Hf2NiAl8 in P4/mmm | DFT (r2SCAN) | real part ε_1 of the complex permittivity for 633 nm light: 0.82 | imaginary part of the dielectric function at 633 nm: 18
BaZnGa2Ge in Imm2 | DFT (r2SCAN) | real part ε_1 of the complex permittivity for 633 nm light: 5.1 | imaginary part of the dielectric function at 633 nm: 24